Calculated properties

| compound | space group | theory | shear modulus [GPa] | Young's modulus [GPa] |
|---|---|---|---|---|
| Al7Li3Mg2Sb4Te8 | P1, #1 | r2SCAN+rVV10 | 17 | 45 |
| Li2PbTeO6 | Pnn2 | r2SCAN+rVV10 | 48 | 123 |
| Al2CuLiS4 | P21, #4 | DFT (r2SCAN) | 31 | 80 |
| Dy3Ru3Th | R3m, #160 | DFT (r2SCAN) | 41 | 110 |
| Ge2N4Te2TiZr11 | Pmm2, #25 | DFT (r2SCAN) | 85 | 215 |
| Ba5O13V3 | P63/m, #176 | r2SCAN+U | 26 | 70 |
| CsAlTh2Ti2O10 | P21/c | DFT (r2SCAN) | 55 | 138 |
| Al5CuO9 | P-3, #147 | DFT (r2SCAN) | 151 | 376 |
| AlNi16O32Si7 | Cm, #8 | r2SCAN+U | 74 | 193 |
| HgNbReTi | P4/nmm, #129 | DFT (r2SCAN) | 61 | 160 |
| H2OZn | P213, #198 | DFT (r2SCAN) | 15 | 40 |
| Al6Au3CuNi2Pd6 | Cm, #8 | DFT (r2SCAN) | 49 | 133 |
| Al2Ru3 | I4/mmm, #139 | DFT (r2SCAN) | 139 | 349 |
| C3Ga2Ta4 | P63/mmc, #194 | DFT (r2SCAN) | 133 | 331 |
| F8HfPd | C2/m, #12 | r2SCAN+rVV10 | 21 | 54 |
| Mg4NiO5 | Fdd2, #43 | DFT (r2SCAN) | 70 | 184 |